Within HISS, the (010) surface plane of Zn2HgSSe2 [Imm2, no. 44] (8.1 Å film) is found to have an ionization potential of 6.2 eV.
The (11-20) surface of Cd3STe2 [P3m1] (4.4 Å film) was studied in DFT (PBEsol), where its ionization potential equals 5.6 eV.
A sheet of ZrSnSe4 [P2/c] (2 layers) was studied in rev-vdW-DF2, where its ionization potential equals 6.1 eV.
Within DFT (PBEsol), the (001) surface plane of LuGdO3 [Pnma, no. 62] (5.6 Å film) is found to have an ionization potential of 5.4 eV.
Within DFT (PBEsol), the (11-20) surface plane of Cd2KRbAs2 [P-3m1, no. 164] (6.8 Å film) is found to have an ionization potential of 3.9 eV.
The (010) surface plane of Sr3As2 [Immm, no. 71] (11.9 Å film) was studied in sX-LDA, where its ionization potential equals 3.3 eV.
Neutral antisite S on the P sublattice (S(P)) in a sheet of AlPSiS (48-atom cell) was studied in r2SCAN+D4 (remark: doubtful), where its ionization potential equals 5.1 eV.
The (100) surface plane of Al4GaPAs4 [Imm2, no. 44] (4.0 Å film) was studied in DFT (LDA), where its ionization potential equals 5.7 eV.
Within DFT (r2SCAN), the (100) surface plane of Cd2Cu2Ba2S5 [C2/m, no. 12] (13.2 Å film) is found to have an ionization potential of 3.7 eV.
A 2D form of AsP3 [Pm, no. 6] (2 layers) was studied in DFT (LDA) (remark: doubtful), where its ionization potential equals 5.2 eV.
The (100) surface plane of CaCs2Cl2I2 [I4/mmm, no. 139] (5.4 Å film) was studied in DFT (r2SCAN), where its ionization potential equals 5.9 eV.
Within TASK, a sheet of Sr2SeBr2 is found to have an ionization potential of 7.1 eV.
Within HISS+SOC, the (001) surface of SrSnF6 [Fm-3m] (13.1 Å film) is found to have an ionization potential of 11.5 eV.
A 2D form of W2S3Te was studied in DFT (LDA) (remark: doubtful), where its ionization potential equals 6.1 eV.
Within WC, the (010) surface plane of MoSnIn2O8 [Cmmm, no. 65] (10.4 Å film) is found to have an ionization potential of 7.0 eV.
Within vdW-DF-C09, the (100) surface plane of PtCa2O4 [Pbam, no. 55] (14.3 Å film) is found to have an ionization potential of 4.0 eV.